We ran PBEsol on rescaled r2SCAN geometries on an excess chlorine atom in a-Ru₃₇Ta₃₇N₂₆ (in one cell, at the highest saddle of the easiest endless path, with nearby atoms Ru 2.25, Ru 2.26, Ru 2.33, Ru 2.37, Ru 2.44, Ta 2.47 Å away, without zero-point energy) (remark: not checked against measurements; an unconverged hop may be higher; for H in metallic glasses such barriers are mostly above the measured ones; a learned potential made the glass) and found that its permeability activation energy E_Φ per atom referenced to Cl₂(g) is 3.31 eV. When the N–Al complex (N_{O}–Al_{Zr}) in HfZrO₄ (Pc, #7) (polar orthorhombic phase, Hf and Zr in alternate (001) planes, charge +1, spin 1/2, on the O site with 1 Hf and 2 Zr at a mean 2.11 Å, about C1 symmetry, nucleus: O with 2 Hf at 2.03 to 2.13 Å and 1 Zr at 2.11 Å, 2.61 Å from the atom with the most spin) is calculated with PBEsol on HSE06 geometries, the ¹⁷O isotropic hyperfine coupling constant is -7.17 MHz, the A_dip(¹⁷O) (A∥ = A_iso + 2A_dip) is -6.09 MHz, the ¹⁷O C_Q is 1.34 MHz and the local spin population from Voronoi analysis is 0.038 electrons. When Tc on Al's site in alpha-Al2O3 (R-3c) (charge +1, spin 3/2, about C3 symmetry, nucleus: Al with 6 O at 1.84 to 1.99 Å, 3.56 Å from the atom with the most spin, mean of 3 alike) is calculated with r2SCAN on HSE06 geometries (remark: the isotropic part lacks core polarization), the ²⁷Al isotropic hyperfine coupling constant is 3.77 MHz and the axial part b of the aluminum-27 hyperfine interaction (A∥ = A_iso + 2b) is 0.72 MHz. When the reaction RuCl2(CO)3* → RuCl2(CO)2* + CO* on Al-terminated RuAl(100) precovered with 5.6 CH3 per nm² (1.07 nm² cell) is calculated with harmonic transition-state theory on RPBE//rev-vdW-DF2 (remark: the layer rearranges into a higher form than its reference, and a lower one may exist; may be too fast, as any rise to the separated fragments isn't counted), the log10 of the forward rate constant in s⁻¹ at 200 °C is 1.9, the log10 of the forward rate constant in s⁻¹ at 300 °C is 4.0 and the log10 of the forward rate constant in s⁻¹ at 400 °C is 5.5. We ran PBEsol ΔSCF on r2SCAN+rVV10 geometries on a C atom (in C4H12NSi; bonded to 3 H and C; one of 2 alike) of the adsorbed product of the step SiH2(NEt2)2 → SiH2(NEt2)* + NEt2* on pristine TiN(100) (coverage 0.86 per nm²) (remark: not checked against measurements; the program warned about the relaxation's electronic state; the product may have lower forms; the hole is probably overscreened in this small cell) and found that its core-level C 1s binding-energy shift (relative to C bonded to 3 H and C in gaseous SiH2(NEt2)2, after adding the adsorbate-free surface's work function) is -1.27 eV. When scission of surface-bound HfH(NH₂)Cl₂ into surface-bound HfHCl₂ and NH₂ on the Hf/N termination of HfN(100) is calculated with rev-vdW-DF2 (remark: this method puts whole depositions too far uphill), the reaction energy with each species adsorbed separately is 1.24 eV. When the N_Ni–N_Ni pair (both N atoms off-center) in NiSi (Pnma, #62) (MnP type structure, 96-site supercell) is calculated with RPBE on rescaled r2SCAN geometries (remark: not checked against measurements; may include binding to the vacancy beside N; the two sharing one site, which wasn't tried, may be lower; the interaction reaches far, so further shells and periodic images may matter; only an order of magnitude, with no vibrational entropy), the equilibrium log₁₀[c_pair/(c_1 c_2)] in dilute solution at 100 °C (c_1 and c_2 for unpaired atoms, all concentrations per host atom) is 20.4 and the equilibrium log₁₀[c_pair/(c_1 c_2)] in dilute solution at 400 °C (c_1 and c_2 for unpaired atoms, all concentrations per host atom) is 11.4. We ran transition-state theory on PBEsol on a single Zr atom adsorbed at an A-type, square-microfaceted step of Pd(111) (remark: the same calculation in r2SCAN+rVV10 missed its lab check on barriers; the adatom is metastable, as it's lower once it enters or rearranges the surface) and found that its terrace diffusion hop rate per path at 25 °C is 6.8e+10 s⁻¹ and its terrace diffusion hop rate per path at 100 °C is 1.4e+11 s⁻¹. We ran GGA-PBEsol on rutile TiO2 with 2 Y for Ti and 1 W for Ti in 16 formula units (lowest arrangement found, stress-free, space group P1, the ideal rutile cell's axes a ≤ b) (remark: the same calculation in r2SCAN+rVV10 missed its lab check; the rutile cell can't hold a distortion that may lower it; the cell is polar, so this may be a frozen ferroelectric's response; undoped rutile TiO2 comes out much too soft) and found that its soft-mode frequency along the a axis is 40 cm^-1, its soft-mode frequency ω_s in the b direction is 61 cm^-1, its frequency of the soft mode polarized along c is 40 cm^-1, its soft-mode fraction of the ionic dielectric constant along a is 0.15, its b-axis soft-mode contribution normalized to the b-axis ionic dielectric constant is 0.11 and its soft-mode dielectric strength normalised to the sum over all polar phonons (E ∥ c) is 0.21. When an O vacancy with 2 of its neighboring O swapped for 2 N, near the a-HfO₂/a-InGa₃Zn₂O₈ interface (0.7 Å into the amorphous InGa3Zn2O8 from interface 1) is calculated with r²SCAN (remark: one site in one model; a nearby site is lower; a lower state of another sort isn't counted; a lower structure may be missing; involves a charge at which two N have bonded as N2 or its anion; the defect moves or rebonds away from this site; includes a wider rearrangement of the stack; not checked against measurements), the energy of the passivating reaction with atom exchange against N₂ and O₂ molecules (negative when exothermic), Fermi level mid-gap in amorphous InGa₃Zn₂O₈ is 4.30 eV. We ran PBEsol on HSE06 geometries on the Hf–B complex (Hf_{Al}–B_{Al}) in AlN (charge 0, spin 1/2, about C1 symmetry, nucleus: Al with 4 N at 1.85 to 1.90 Å, 3.26 Å from the atom with the most spin) (remark: the isotropic part lacks core polarization) and found that its ²⁷Al isotropic hyperfine coupling constant is 54.3 MHz and its axial part b of the aluminum-27 hyperfine interaction (A∥ = A_iso + 2b) is 2.11 MHz. We ran rev-vdW-DF2 on NO on Mo(110) precovered with 1.7 ethylbenzene molecules per nm² (1.75 nm² cell, PhEt: ethylbenzene) (remark: this method missed its lab check on clean surfaces; the search may have missed a lower arrangement of the layer) and found that its chemisorption or physisorption energy (negative if bound) is -3.93 eV. When the band of the rock of CH3 bonded to N (mixed with the antisymmetric Hf-N stretch of N bonded to two C and Hf; the 4th highest in wavenumber of 4 such; 3 modes per cell) at the reacting site after the step C-H* + Hf(NMe2)4 → C-Hf(NMe2)3* + HNMe2 on diamond(111), with one H on each top C atom (0.9 nm² cell) is calculated with r2SCAN+rVV10 (remark: the product may have lower forms), the lowest harmonic frequency in the band is 536 cm^-1 and the position of the band's highest-lying mode in the harmonic approximation is 541 cm^-1. We ran HSE06 ΔSCF on r2SCAN+rVV10 geometries on a C atom (in C6H15O3Ti; bonded to H, O and 2 C; one of 2 alike) of the adsorbed product of the step O-Ti(OiPr)3* + H2O → O-Ti(OH)(OiPr)2* + iPrOH (earlier: Ti(OiPr)4 binds at O-H and loses OiPr as iPrOH) on amorphous Ta2O5 with 4.7 OH per nm² (coverage 0.79 per nm²) (remark: its lab check passed, but had no case like this; one small patch, and a learned potential made the glass; the surface is metastable, as it has a lower form; the product may have lower forms) and found that its C 1s binding energy (referenced to the vacuum level of the adsorbate-free surface, calibrated to one measured line) is 290.88 eV. When the reaction Ga(CH3)3(g) → Ga(CH3)2* + CH3* (dissociative adsorption; Ga(CH3)2 goes to the P atom and CH3 to the In atom) at two top atoms that face each other across a trough (bare In and bare P) on clean InP(110) surface (1.47 nm² cell) is calculated with transition-state theory on HSE06-D3(BJ)//r2SCAN+rVV10 (remark: r2SCAN+rVV10 missed its lab check on barriers), the log10 of the rate constant (s⁻¹) for reaction from the adsorbed state at 400 °C is 12.0, the log10 of the rate constant (s⁻¹) for reaction from the adsorbed state at 550 °C is 12.0 and the log10 of the rate constant (s⁻¹) for reaction from the adsorbed state at 700 °C is 12.1. We ran RPBE//r2SCAN+rVV10 on the reaction Y* + F* + Si(CH3)3(OCH3)(g) → Y(OCH3)* + SiF(CH3)3(g) at a top Y atom (originally bonded to 3 O and 3 F) on Y₂O₃(111) (bixbyite, Ia-3, fluorinated surface, 3.1 F/nm²) (1.94 nm² cell) (remark: not checked against measurements) and found that its reaction energy for uptake of the ligand is 0.12 eV. When the ligand transfer F* + Si(CH3)4 → CH3* + SiF(CH3)3, which hands CH3 to a top Ga atom (originally bonded to 3 N and 3 F) on (0001) surface of GaN with an F : top-Ga ratio of 3 : 4 (1.40 nm² cell) is calculated with RPBE//r2SCAN+rVV10 (remark: not checked against measurements; the polar slab has an unscreened field), the adsorption energy E_ads prior to reaction, with negative values for exothermic adsorption is 0.38 eV and the energy change from the separated reactants to the products as adsorbed, desorption not included is -0.22 eV. When trisilylamine adsorbed on hydroxylated monoclinic HfO2(001), with 7.6 bridging OH per nm² (coverage 0.95 per nm², intact) is calculated with r2SCAN+rVV10, the shortest H-Hf bond length between adsorbate and surface is 1.97 angstrom, the shortest Si-O bond length between adsorbate and surface is 1.70 angstrom, the largest Δr(Si–H) upon adsorption is 0.258 angstrom and the largest Δr(Si–N) upon adsorption is 0.104 angstrom. We ran HSE on interstitial O near the a-HfO₂/a-Al₂O₃ interface (0.3 Å into the amorphous Al2O3 from interface 2, bonded to 2 Al + 1 Hf at charge 0, bonded to 2 Al + 1 Hf at charge -2) (remark: one site in one model) and found that its net spin magnetic moment in charge state 0 is 0.00 μB, its shortest bond length of the O atom, to Al, charge state 0 is 1.818 angstrom and its IAO-based partial atomic charge on O at total charge 0 is -0.81 e. When an O atom (bonded to 3 In and 1 Zn; 3.00 Å from the defect) at interstitial H (charge +1; as a hydroxyl; nearest metals Zn at 2.4 Å, In at 2.6 Å, In at 2.8 Å, In at 2.8 Å and In at 3.4 Å) in amorphous indium zinc oxide with an atomic In:Zn ratio of 2:1 is calculated with LAK on r2SCAN geometries (remark: such values missed their lab check; a learned potential made the glass; includes a lasting rearrangement of the glass), the ¹⁷O quadrupolar coupling constant C_Q is -2.62 MHz. When ZrN (Fm3̄m, #225) (under a constant hydrostatic pressure of 8 GPa, in shear on (110) along [1-10], other stresses relaxed, stress and strain counted from the hydrostatic state) is calculated with r²SCAN, the normal strain ε_n across the shear plane at γ = 1.4% is 0.0 %, the normal strain ε_n across the shear plane at γ = 3.5% is 0.2 %, the normal strain ε_n across the shear plane at γ = 7% is 0.8 % and the normal strain ε_n across the shear plane at γ = 10.5% is 1.8 %. We ran HSE on an Au atom occupying a Ga lattice site (Au_{Ga}) in GaP (charge -1, spin 1/2, about Cs symmetry, nucleus: P with 4 Ga at 2.35 to 2.37 Å, 3.84 Å from the atom with the most spin) (remark: the isotropic part lacks core polarization) and found that its weakest principal phosphorus-31 hyperfine coupling is 14.4 MHz, its middle principal phosphorus-31 HFC value by magnitude is 14.7 MHz and its largest-magnitude eigenvalue of A(³¹P) is 36.6 MHz. When an Na atom inserted into amorphous Ni₆₀Nb₄₀ (relaxed from the largest voids, mean over sites) is calculated with RPBE on r2SCAN geometries (remark: the same calculation in r2SCAN missed its lab check; a learned potential made the glass; single hops understate the barrier to diffusion), the minimum single-hop barrier is 1.96 eV. When an N atom (in a molecule with no bond to the surface; bonded to 3 H; accepting an H bond from O, donating an H bond to O) of intact adsorbed NH3 on Si(100)-(2×1) with every dimer capped by one OH and one H, the OH groups aligned on one side of the row (coverage 0.85 per nm²) is calculated with PBEsol ΔSCF on r2SCAN+rVV10 geometries (remark: not checked against measurements; the surface is metastable, as it has a lower form), the ΔBE(N 1s) vs. gas-phase NH₃ (reference N bonded to 3 H) is -1.40 eV.